## Sc4MgAg5 [P4/mmm]
r²SCAN results
bulk modulus B$_0$: 84 GPa

## intermetallic BaMg$_9$Ag$_3$ [C2/m]
r²SCAN results
C44: 34.1 GPa
C55: 14.9 GPa
C66: 12.6 GPa
C15: -2.1 GPa
C25: -3.7 GPa
C35: 0.0 GPa

## FrYZnPo$_3$ [Cmcm]
r2SCAN+rVV10 results
E$_{hull}$: 0.0 meV per atom
theoretical density: 7.21 g/cm3
energy of formation including the spin-orbit interaction: -0.941 eV/atom

## intermetallic ScNiPt$_4$Ga$_2$ [P4/mmm]
r²SCAN results
Bader partial charge averaged over Sc sites: 1.66 e
Bader partial charge averaged over Ni sites: 0.27 e
Bader partial charge averaged over Pt sites: -0.82 e
Bader partial charge averaged over Ga sites: 0.68 e